Computed values

A substitutional scandium impurity at the hafnium site next to a substitutional lanthanum impurity at the zirconium site (Sc_Hf–La_Zr) in ordered Hf0.5Zr0.5O2 [Pc] (polar orthorhombic phase, Hf and Zr in alternate (001) planes, charge -1, spin 1/2, about C1 symmetry, nucleus: Zr with 7 O at 2.03 to 2.28 Å, 2.09 Å from the atom with the most spin) was studied in DD-PBE0 on HSE06 geometries (remark: this charge is never the stable one; the isotropic part is numerically unsure by about 3 MHz; the isotropic part lacks core polarization), where its isotropic ⁹¹Zr hyperfine coupling a equals 14.2 MHz.

Within PBEsol on HSE06 geometries, a substitutional tantalum impurity at the zirconium site next to a substitutional calcium impurity at the zirconium site (Ta_Zr–Ca_Zr) in monoclinic zirconia (charge 0, spin 1/2, about C1 symmetry, nucleus: Zr with 7 O at 2.07 to 2.22 Å, 2.22 Å from the atom with the most spin) (remark: this charge is never the stable one; the isotropic part is numerically unsure by about 3 MHz; the isotropic part lacks core polarization) is found to have an isotropic ⁹¹Zr hyperfine coupling a of 7.63 MHz.